Computed values

Task: estimate the band alignment (HSE06, as a correction to r2SCAN) result for ThHf<sub>2</sub>O<sub>6</sub> (21-1) [P2<sub>1</sub>/c].
Answer: barrier height for electron injection from GaN (HSE06) 1.07 eV, valence-band discontinuity ΔE<sub>v</sub> seen by holes from GaN (HSE06 hybrid functional) 1.49 eV and lower of the electron and hole barriers from GaN (HSE06, most stable facet) 1.07 eV

Task: estimate the band alignment (HSE06, as a correction to r2SCAN) result for Sr<sub>5</sub>LaAlHf<sub>3</sub>Ge<sub>2</sub>O<sub>18</sub> (010) [Cm] (against: GaN) (remark: a learned potential puts a cut that couldn't be used 0.20 J/m² lower).
Answer: barrier height for electron injection from GaN (HSE06) 2.16 eV, valence-band discontinuity ΔE<sub>v</sub> seen by holes from GaN (HSE06 hybrid functional) 1.05 eV and lower of the electron and hole barriers from GaN (HSE06, most stable facet) 1.05 eV